Calculated properties

Calculations on MnSeO4 (Pnma) with HSE yield a high-frequency relative permittivity of 3.05, an optical index n of 1.75, a birefringence of 0.025, a sub-bandgap reflectance of 0.074 and an electronic polarizability of 7.89 Å³ per formula unit.
Calculations on CdZnO2 (Pna21) with r²SCAN yield a high-frequency relative permittivity of 5.83, an ε_ion of 5.23, an optical index n of 2.41, a birefringence of 0.040, a sub-bandgap reflectance of 0.172 and an electronic polarizability of 8.15 Å³ per formula unit.
With HSE, we obtain for cryolite-type Na3YCl6 a high-frequency relative permittivity of 2.64, an optical index n of 1.63, a birefringence of 0.008, a sub-bandgap reflectance of 0.057 and an electronic polarizability of 20.5 Å³ per formula unit.
Calculations on BaSr(SO4)2 (P-3m1) with r²SCAN (remark: has imaginary modes) yield a high-frequency relative permittivity of 2.36, an optical index n of 1.54, a birefringence of 0.010, a sub-bandgap reflectance of 0.045, an electronic polarizability of 15.1 Å³ per formula unit and a highest polar longitudinal optical phonon frequency of 1198 cm-1.
Calculations on Gd2Si2O7 (C2/m) with HSE yield a high-frequency relative permittivity of 3.03, an optical index n of 1.74, a birefringence of 0.068, a sub-bandgap reflectance of 0.073 and an electronic polarizability of 14.3 Å³ per formula unit.
With HSE, we obtain for CaTa2O3(PO4)2 (C2/c) a high-frequency relative permittivity of 3.33, an optical index n of 1.82, a birefringence of 0.052, a sub-bandgap reflectance of 0.085 and an electronic polarizability of 22.0 Å³ per formula unit.
Calculations on Se2S (C2) with r²SCAN and r²SCAN+rVV10 yield a high-frequency relative permittivity of 8.19, an ε_ion of 0.71, an optical index n of 2.86, a birefringence of 0.854, a sub-bandgap reflectance of 0.232 and an electronic polarizability of 13.2 Å³ per formula unit.
With HSE, we obtain for tetragonal TiSnO3 a high-frequency relative permittivity of 5.62, an optical index n of 2.37, a birefringence of 0.029, a sub-bandgap reflectance of 0.165 and an electronic polarizability of 9.60 Å³ per formula unit.
Calculations on Sr3Lu2O6 (I4/mmm) with HSE yield a high-frequency relative permittivity of 3.46, an optical index n of 1.86, a birefringence of 0.022, a sub-bandgap reflectance of 0.090 and an electronic polarizability of 19.3 Å³ per formula unit.
With r²SCAN, we obtain for Sr2AgCuS2F2 (P-4m2) (remark: has imaginary modes) a high-frequency relative permittivity of 4.75, an optical index n of 2.18, a birefringence of 0.273, a sub-bandgap reflectance of 0.138, an electronic polarizability of 19.0 Å³ per formula unit and a highest polar longitudinal optical phonon frequency of 389 cm-1.
Calculations on VS3O9 (Cc) with r²SCAN+U and HSE06 yield a high-frequency relative permittivity of 5.91, an ε_ion of 6.92, an optical index n of 2.43, a birefringence of 1.714, a sub-bandgap reflectance of 0.174 and an electronic polarizability of 26.6 Å³ per formula unit.
With r²SCAN, we obtain for KAuO2 (Pmmm) a high-frequency relative permittivity of 4.17, an ε_ion of 3.75, an optical index n of 2.04, a birefringence of 0.744, a sub-bandgap reflectance of 0.117 and an electronic polarizability of 7.79 Å³ per formula unit.